Task: estimate the RS-DDH result for rhombohedral barium titanium oxide (+2% (10-10) biaxial strain).
Answer: computed direct gap E_g,dir 4.563 eV
In the lab, unstrained BaTiO3 (P4mm) shows a smallest direct gap of 3.05 eV (298 K, optical absorption).

Task: estimate the PET-MAD-S 1.6+D3(BJ) (machine-learned potential) result for orthorhombic H5NBr2 (Imm2) (remark: without LO-TO splitting).
Answer: highest-frequency Γ mode without LO–TO splitting 3178 cm⁻¹

Task: estimate the r²SCAN result for rhombohedral lanthanum iron zinc oxide (La2FeZnO6) (R-3) (remark: doubtful).
Answer: formation enthalpy -2.68 eV per atom

Q: What does GGA-PBEsol give for Al5P2As3 (I-4m2)?
A: The transverse acoustic velocity v_T in polycrystalline form is 3.615 km/s and the θ_D^el is 428.5 K.

Task: estimate the r²SCAN result for cubic intermetallic HfMnAuRh (F-43m).
Answer: formation enthalpy -0.54 eV per atom

Q: What does r²SCAN give for monoclinic ordered Ba0.5Sr1.5MgAs2 (Cm) (in the BaSr3Mg2P4 lattice) (remark: without LO-TO splitting)?
A: The highest-frequency Γ mode without LO–TO splitting is 298 cm⁻¹.

Task: estimate the rev-vdW-DF2 result for rhombohedral gallium zinc germanide (GaZn2Ge) (R3m).
Answer: formation enthalpy 0.13 eV per atom

Task: estimate the GGA-PBEsol result for rhombohedral lithium iridium sulfide (LiIrS2) (R-3m).
Answer: frequency of the lowest Γ-point optical mode (negative values denote imaginary frequencies) 114.0 cm⁻¹

Q: What does HSE give for 27R-carborundum (R3m) (uniaxial strain ε = -1.5% along [1-100])?
A: The frequency of the lowest Γ-point optical mode (negative values denote imaginary frequencies) is 102.0 cm⁻¹.

Q: What does r2SCAN+SOC give for CaPdAlSi2 (I-4m2)?
A: The formation enthalpy is -0.66 eV per atom.

Task: estimate the PET-OMat-S (machine-learned potential) result for rhombohedral lead tin oxide (Pb3SnO6) (R-3).
Answer: frequency of the lowest Γ-point optical mode (negative values denote imaginary frequencies) 59.62 cm⁻¹

Q: What does GGA-PBEsol give for cubic Cr3Si (trichromium silicide) (Fm-3m) (uniaxial strain ε = +1.6% along [001])?
A: The computed E_gap is 0.00 eV.
When unstrained Cr3Si (A15, Pm-3n) is measured, the band gap is 0 eV (metallic, no gap).